{"compound": "Ga replacing Al near the interface of an amorphous Al2O3 layer on amorphous InGa3Zn2O8", "system": "site in the amorphous Al2O3 film, 2.0 Å off interface 2, CN = 4 (O)", "method": "DFT-HSE06", "remark": "one site in one model; the glass itself may hold the carrier; this method missed its lab check", "E_t − E_v (+1/0), a-InGa3Zn2O8 [eV]": 0.95, "E_c − E(+1/0), amorphous InGa3Zn2O8 [eV]": 1.91, "E_t − E_v (+1/0), a-Al2O3 [eV]": 0.61, "E_c − E(+1/0), amorphous Al2O3 [eV]": 4.83}
{"compound": "Ru(0001), with a quarter layer of O in hcp hollows (2×2)", "system": "O atom (bonded to C; one of 3 alike) of intact adsorbed Cr(CO)6, coverage 0.99 per nm²", "method": "r2SCAN+rVV10", "remark": "at best metastable, as a reacted form is lower", "length of the O–C bond [angstrom]": 1.14, "z coordinate relative to the highest non-hydrogen atom of the slab without adsorbate [angstrom]": 3.1}
{"compound": "hydroxylated α-cristobalite SiO2(101) (single silanols, 4.9 OH/nm²)", "system": "band of the wag of CH2 bonded to C and Si (mixed with the rock of CH3 bonded to C; one mode per cell) at the reacting site after the step O-H* + Si(nPr)Cl3 → O-Si(nPr)Cl2* + HCl, A_cell = 1.6 nm²", "method": "DFT-PBEsol", "remark": "such values missed their lab check in r2SCAN+rVV10; the product may have lower forms", "wave number (harmonic) [cm^-1]": 1169}
{"compound": "otherwise H-covered Si(001)-2×1", "system": "band of the Si-Si stretch of SiH3 bonded to Si (mixed with the motion of the slab's own bonds; one mode per cell) at the reacting site after the step Si2H6(g) → SiH3* + SiH3* (at the two atoms of one dimer (bare Si and bare C)), 2.4 nm² cell", "method": "rev-vdW-DF2", "remark": "not checked against measurements; the product may have lower forms; less sure, as it couples to atoms that were held", "IR intensity per cell with the field normal to the surface [km/mol]": 0.4}
{"compound": "a regular Si-Si bond with added OH near the interface of SiO2 on Si0.75Ge0.25(001) strained to Si", "system": "1.6 Å into the Si0.75Ge0.25 from interface 1", "method": "HISS", "remark": "one site in one model; a lower structure may be missing; its depth differs with its charge; not checked against measurements", "binding energy with respect to a gas-phase OH radical, positive when bound, with charge q = 0 before and after [eV]": 2.21, "E_b(OH) relative to the isolated OH radical, E_b > 0 if bound, E_F = E_C of Si0.75Ge0.25 [eV]": 2.58}
{"compound": "4H-carborundum", "system": "Mg–Si complex (MgSi–SiC), 4H polytype, charge +1, spin 1/2, on the hexagonal site of Si and the quasi-cubic site of C, about Cs symmetry, nucleus: Si with 3 Si at 2.30 to 2.47 Å, 2 C at 2.31 to 2.33 Å and 1 Mg at 2.46 Å, part of the defect and with the most spin", "method": "DD-PBE0 on HSE06 geometries", "remark": "this charge is never the stable one; the isotropic part lacks core polarization", "isotropic ²⁹Si hyperfine parameter A_iso [MHz]": 45.6, "axial spin-dipolar term b of the ²⁹Si A-tensor (A∥ = a_iso + 2b) [MHz]": -21.4}
{"compound": "gas-phase dissociation SbMe2Ph → SbMePh + CH3", "method": "r2SCAN-D4//ωB97X-D3(BJ)", "remark": "not checked against measurements", "bond dissociation energy D_0 [eV]": 2.21}
{"compound": "β-PbF2(111) slab", "system": "reaction PbI* + F* + HI(g) → PbI2* + HF(g) at a top Pb atom (originally bonded to 7 F), A = 1.35 nm² per surface cell", "method": "rev-vdW-DF2//r2SCAN+rVV10", "remark": "not checked against measurements; may include a rearrangement of the surface", "reaction energy ΔE for taking up the ligand [eV]": -0.45}
{"compound": "H/Ni2Al3(10-11) adlayer system with atomic H on the Al termination", "system": "lateral cell area: 1.21 nm²", "method": "RPBE//rev-vdW-DF2", "remark": "not checked against measurements; lies above a mixture of thinner and denser layers in rev-vdW-DF2", "average formation energy per adsorbed species at 6.6 per square nanometre, relative to H2 in the gas phase [eV]": -0.10, "average formation energy per adsorbed species at 8.3 per square nanometre, relative to H2 in the gas phase [eV]": -0.09}
{"compound": "LiF(100) surface", "system": "ligand transfer F* + In(CH3)3 → CH3* + InF(CH3)2, which hands CH3 to a top Li atom (originally bonded to 5 F), A = 1.18 nm² per surface cell", "method": "r2SCAN+rVV10", "remark": "not checked against measurements; the ligand ends on another atom", "reaction energy from the separated reactants to the separated products [eV]": 2.27}
{"compound": "iridium", "space_group": "Fm-3m", "system": "(210) cleavage, cleaved between atomic layers spaced 0.86 Å apart", "method": "DFT-r2SCAN", "remark": "not checked against measurements", "ideal work of separation to form two surfaces relaxed with (1×1) periodicity [J/m²]": 6.68, "rigid decohesion energy (sum over both surfaces, no relaxation) [J/m²]": 7.15, "maximum traction under rigid separation [GPa]": 41.4, "crack opening at the maximum of the traction–separation curve [angstrom]": 0.5, "rigid decohesion energy per bond crossing the cleavage plane [eV]": 0.74}
{"compound": "BP on WSSe in AbA Ca stacking, WSSe ordered S-W-Se from the bottom", "system": "site letters run upward, cations lowercase and anions uppercase, layers constrained to equal in-plane lattice constants", "method": "rev-vdW-DF2", "remark": "not checked against measurements", "electrostatic potential jump from the vacuum below to the vacuum above [mV]": 844.5, "out-of-plane rigid-layer mode frequency [cm^-1]": 49.9}
{"compound": "hydroxylated monoclinic HfO2(001), with 7.6 bridging OH per nm², then modified (OH replaced by F: 5.7 per nm²)", "system": "recoil ejection of Hf from the surface, Hf given momentum along the outward surface normal, 4 Hf-O and 2 Hf-F bonds to the rest of the surface, Δz = 1.16 Å below the highest atom, 1.06 nm² cell, 0 K", "method": "DFT-r2SCAN", "average Hf-O bond length to the surface before the kick [angstrom]": 2.05, "average Hf-F bond length to the surface before the kick [angstrom]": 2.11, "initial Bader charge of the Hf recoil atom [e]": 2.62, "mean Bader charge ⟨q_F⟩ of its bonding partners before the recoil [e]": -0.76, "mean Bader charge ⟨q_O⟩ of its bonding partners before the recoil [e]": -1.29}
{"compound": "amorphous InGaO_x (In/Ga = 2/1)", "system": "O atom (bonded to 4 In; 3.71 Å from the defect) at interstitial H (charge -1; as a hydroxyl; nearest metals Ga at 2.3 Å, In at 2.4 Å, In at 2.5 Å, In at 2.7 Å and In at 2.8 Å)", "method": "HSE06 on r2SCAN geometries", "remark": "such values missed their lab check; a learned potential made the glass; it may ionize in a larger cell; metals trap two of the electrons, and in HSE06 such forms are almost never as stable as charge +1", "¹⁷O QCC (C_Q) [MHz]": 1.64}
{"compound": "bare Al(111)", "system": "reaction H2O → OH* + H* (dissociative adsorption), 1.10 nm² cell", "method": "transition-state theory on rev-vdW-DF2//r2SCAN+rVV10", "remark": "r2SCAN+rVV10 missed its lab check on barriers", "log10 of the rate coefficient in s⁻¹ for crossing the barrier out of the adsorbed state at 300 °C": 8.2, "log10 of the rate coefficient in s⁻¹ for crossing the barrier out of the adsorbed state at 400 °C": 8.8}
{"compound": "Sb cluster with 2 atoms on θ-TaN(0001), the next N sites being fully occupied by NH", "system": "putative global minimum, unreacted with the surface", "method": "r2SCAN+rVV10", "remark": "this method missed its lab check; the program warned about an electronic state; the slab's magnetism may be an artefact; an idealized termination", "cluster binding energy per atom vs. separated adatoms on the surface (positive = bound) [eV]": 0.79, "dissociation energy for loss of one atom as an isolated adatom [eV]": 1.57, "E_bind per atom, free-atom reference (positive = stable) [eV]": 1.69}